{"compound": "W-Mo-Ru-Rh compound WMoRu₅Rh", "space_group": "Amm2, no. 38", "method": "r2SCAN", "density of states within about 0.2 eV of the Fermi level [states/eV per atom]": 0.783}